1. LaTiNi$_2$Ge$_2$ (lanthanum titanium nickel germanide) in P$\bar{3}$m1, +3% biaxial strain in the (0001) plane: WC density of states within about 0.2 eV of the Fermi level 0.731 states/eV per atom
2. TiNi$_3$Au$_2$ intermetallic in Cmmm: PBEsol volume 13.2 Å³ per atom
3. Na$_4$AlGa$_3$O$_8$ (sodium aluminum gallium oxide) in P1: MACE-MPA-0 (machine-learned potential) bulk modulus 75 GPa
4. NiAg intermetallic in Pmma: PBEsol longitudinal speed of sound in a polycrystal 4.515 km/s, transverse speed of sound in a polycrystal 1.955 km/s, elastic Debye temperature 276.2 K
5. BaTiRuO6 in P312: PBEsol+DMFT largest lasting moment of a d shell in the paramagnet 1.473 μB, largest instantaneous moment of a d shell 2.117 μB
6. Zr$_2$PdSi$_2$ (zirconium palladium silicide) in P4/mbm: SOGGA volume 16.5 Å³ per atom
7. PtNi$_7$ intermetallic in Cmmm: TM net magnetic moment 0.64 μB per atom
8. Cu$_6$Si (copper silicide) in R$\bar{3}$m: r2SCAN volume 11.6 Å³ per atom